Crystal & Space group & Case & Theory & Remark & Result & lab value \\
\hline
SrPdTe & I4_1md, tetragonal & (110)-oriented surface, 9.4 Å film & hybrid DFT (HSE06) & - & surface energy 0.51 J/m² & - \\
BaAuGe2 & Cmcm & (001) surface, 4.5 Å film & DFT (PBEsol) & - & calculated band gap 0.00 eV & - \\
ordered Cd0.75Zn0.25Se & P-43m, cubic & Al incorporated on the Zn sublattice, 1 in 4 & hybrid DFT (HSE06) & doubtful: it includes the strain energy of another functional's geometry & substitution energy 0.74 eV & - \\
Al2O3 & Pbcn & - & HSE12s & - & calculated widest gap near the Fermi level 8.240 eV; calculated gap between filled and empty levels 8.240 eV & Al2O3 (α (sapphire), R-3c): band gap 8.8 eV \\
Nb2CSTe & P3m1, trigonal & ultrathin sheet, 2 layers & r2SCAN+D3(BJ) & doubtful & work function 5.91 eV & - \\
ZrW2MoN2 & P4mm, tetragonal & (110)-oriented surface, 6.4 Å film & optPBE-vdW & doubtful: it includes the strain energy of another functional's geometry & surface energy 1.91 J/m² & - \\
ordered Sc0.375In0.25Al0.375N & P2/m, monoclinic & - & TASK & - & calculated widest gap near the Fermi level 2.314 eV; calculated gap between filled and empty levels 2.314 eV & - \\
ZrMo2O8 & P-3m1, trigonal & As incorporated on the Mo sublattice, 25% As & TASK & - & net spin moment of the cell 1.003 μB; largest spin moment on one atom 0.550 μB & - \\
ordered Zr0.5Ti1.5CS & P3m1, trigonal & neutral missing S atom (next to 6 Ti), 32-atom cell & DFT (r2SCAN) & - & mean outward shift of the defect site's first shell of neighbours 0.034 Å; largest shift of a host atom 0.046 Å & - \\
Cs2Rb2OBr2 & I4/mmm & F substituting for O, 1 in 5 & SevenNet-0 (machine-learned potential) & - & substitution energy -3.22 eV & - \\
TaNi5 & C2/m, monoclinic & - & optB88-vdW & doubtful: it includes the strain energy of another functional's geometry & formation energy -0.26 eV per atom & - \\
Y2SSe2 & C2/m & - & rev-vdW-DF2 & - & calculated band gap 1.34 eV & - \\
NdCo2B2 & I4/mmm, tetragonal & - & PBEsol+U & - & density of states within about 0.2 eV of the Fermi level 0.401 states/eV per atom; spin polarisation near the Fermi level 3.28 %; largest spin moment on one atom 2.873 μB & - \\
B20 NiSi & P213 & - & r2SCAN+SOC & - & density of states within about 0.4 eV of the Fermi level 0.322 states/eV per atom & - \\
Mg8Bi & I4/mmm, tetragonal & (110)-oriented surface, 13.7 Å film & DFT (r2SCAN) & - & mean distance to the nearest neighbour 3.163 Å; distance between the film's outermost nuclei 11.89 Å; shortest distance between two atoms 3.136 Å & - \\
Mg2PtGaO6 & R3, rhombohedral & Cd incorporated on the Ga sublattice, 1 in 4 & hybrid DFT (HSE06) & - & density of states within about 0.4 eV of the Fermi level 0.251 states/eV per atom & - \\